DFT results

| compound | method | remark | energy change for attachment to the step from the lower terrace, relative to the terrace site [eV] |
|---|---|---|---|
| a single Ru adatom at an A step (with a square microfacet) of fcc Co(111) | r²SCAN+rVV10 | - | -0.657 |
| lone rhodium adatom at an A step on Rh(111) whose edge has zinc in every second site | PBEsol | the added element's arrangement is assumed | -1.255 |
| a single Ru adatom at a B step (with a triangular microfacet), with Bi in every third site of its edge, of Ru(0001) | PBEsol | the adatom is metastable, as it's lower once it enters or rearranges the surface; functionals disagree on its spin; the added element's arrangement is assumed | -0.657 |
| single Cu adatom at an A step (with a square microfacet) of Ni(111) | r²SCAN+rVV10 | - | -0.804 |
| a single Mo adatom at a B step (with a triangular microfacet) of Al(111) | RPBE | the adatom is metastable, as it's lower once it enters or rearranges the surface; functionals disagree on its spin | -1.453 |
| W monomer at a close-packed step on Mo(110) | RPBE | - | -0.552 |
| lone iridium adatom at an A step on Ir(111) whose edge has bismuth in every second site | RPBE | the adatom is metastable, as it's lower once it enters or rearranges the surface; the added element's arrangement is assumed | -1.052 |
| single Cu adatom at a close-packed step on Cu(100) with Al in every other edge site | r²SCAN+rVV10 | the added element's arrangement is assumed | -0.422 |
| isolated silver adatom at a B step on Ag(111) | PBEsol | - | -0.548 |